First-principles data

r2SCAN gives Zn4Pd2Ba3 in No. 12 a reflectivity for light of wavelength 450 nm of 47 %, a reflectivity for light of wavelength 550 nm of 57 %, a reflectivity for light of wavelength 633 nm of 59 % and a reflectivity for light of wavelength 650 nm of 59 %. r²SCAN+U shifted to the HSE06 gap predicts that VOF2 in P21/c has a refractive index n at 589 nm for polarisation normal to (100) of 1.64, a b-axis refractive index at 589 nm of 1.65 and a real part of the refractive index for E ∥ c at 589 nm of 2.15. r2SCAN predicts that HoZn5 in P63/mmc has a closest Zn–Zn contact distance of 2.45 Å and a distance between the nearest holmium and zinc atoms of 3.02 Å. r2SCAN predicts that Ga3Ag2Mg in No. 26 has a volume per atom of 17.7 Å3/atom. r2SCAN gives SnNb2Ta in No. 40 an ω_p of 3.39 eV, an rms band velocity at the Fermi level of 2.59 ×10⁵ m/s, a ρ_0 × λ of 12.0 ×10⁻¹⁶ Ω m², a lowest free-carrier plasma energy of 3.26 eV, an ω_p,max of 3.57 eV and a product of resistivity and electron mean free path along the most favourable axis of 11.3 ×10⁻¹⁶ Ω m². r2SCAN predicts that Sc2PTe in No. 166 has a maximum ρλ over the transport axes of 52.5 ×10⁻¹⁶ Ω m². r2SCAN predicts that Ag8TeCl6 in R-3 has an energy above the convex hull of 31 meV atom⁻¹, an E_coh of 2.71 eV/atom, a density of 5.81 g cm⁻³ and a spin-orbit-corrected formation energy per atom of -0.502 eV/atom. r2SCAN gives PtRh in No. 166 an ε″ (interband, 3 eV) of 13 and an ε″ (interband, 5 eV) of 3.9.